tetragonal LaY3Al8 in P-4m2, neutral lanthanum on the yttrium site (LaY) (next to 12 Al, 2 La and 2 Y), 24-atom simulation cell
functional: GGA-PBE
mean outward shift of the defect site's first shell of neighbours: 0.025 Å
largest shift of a host atom: 0.055 Å

monoclinic Sn2BiSb3Te8 in Pm, free-standing 2D crystal, 1 layer thick
functional: DFT-LDA
energy of formation: -0.13 eV/atom

orthorhombic Ta2NbSi6 (001) in C222, 19.7 Å thin film
functional: DFT-LDA
work function: 4.43 eV

trigonal Cd2PI (11-20) in P3m1, 8.7 Å thin film
functional: PBE+D3(BJ)
remark: doubtful: it includes the strain energy of another functional's geometry
surface energy: 0.34 J/m2

CrB-type SrSi in Cmcm, (001) surface, 8.1 Å film
functional: GGA-PBE
work function: 2.95 eV

AlB2-type TaB2, neutral boron self-interstitial (B_i), 24-atom host supercell, B-rich regime
functional: SevenNet-0 (machine-learned potential)
defect formation energy: 3.31 eV

trigonal TiS2 in P-3m1, free-standing 2D crystal, layer count 5
functional: PBE+D3(BJ)
work function: 5.83 eV

dhcp Cu (0001), 4.1 Å thin film
functional: PW91
density of states within about 0.2 eV of the Fermi level: 0.346 states/eV per atom

orthorhombic ordered NbAs0.5P0.5 (100) in Imm2, 6.7 Å thin film
functional: DFT-LDA
surface energy: 2.78 J/m2

orthorhombic CoNiF4 in Cmmm, iron replacing cobalt (FeCo), sublattice concentration 1/4
functional: GGA-PBE
net spin moment of the cell: 5.325 μB
largest spin moment on one atom: 3.545 μB

NbO in Pm-3m, (110) surface, 10.9 Å film
functional: r²SCAN
density of states within about 0.2 eV of the Fermi level: 0.484 states/eV per atom

monoclinic TaWSi4 in C2/m, neutral silicon on the tungsten site (SiW), vs. pure elements, 36 atoms/cell
functional: r²SCAN
defect formation energy: 4.21 eV

tetragonal LaSi2TaO8 (100) in I-4m2, 10.3 Å thin film
functional: GGA-PBE
theoretical band gap: 3.10 eV

wulfenite (PbMoO4) in I41/a, neutral O vacancy, 24-atom cell, from the pure elements
functional: GGA-PBEsol
defect formation energy: 5.24 eV

trigonal ZnHgSTe in P3m1
functional: HSE
theoretical band gap: 0.63 eV

monoclinic YTaO4 (100) in P2_1, 10.2 Å thin film
functional: GGA-PBEsol
surface energy: 1.22 J/m2

trigonal CaInAl2As in P3m1, neutral arsenic on the calcium site (AsCa), 30-atom simulation cell
functional: GGA-PBE
density of states within about 0.4 eV of the Fermi level: 0.405 states/eV per atom

Ni6Ge2P in P-62m, (10-10) surface, 21.2 Å film
functional: MACE-MPA-0 (machine-learned potential)
surface energy: 1.58 J/m2

ZrPtS2Se2 in Pm
functional: PBE+D3(BJ)
remark: without LO-TO splitting
top optical phonon: 392 cm-1

orthorhombic ordered Ga0.2Al0.8Sb (100) in Imm2, 8.7 Å thin film
functional: GGA-PBEsol
electron affinity: 4.18 eV

monoclinic Bi3SbTe6 in Pm, free-standing 2D crystal, layer count 2
functional: HSE06@PBE
theoretical band gap: 0.77 eV

trigonal MgSnN2 (11-20) in P3m1, 3.5 Å thin film
functional: HSE03
ionization energy: 6.18 eV

orthorhombic WMo2Si6 (001) in C222, 19.7 Å thin film
functional: HSE06+D3(BJ)
theoretical band gap: 0.00 eV

cubic CsRbSnCl6 in F-43m
functional: GGA-PBEsol
mean electron mass: 0.51 m_e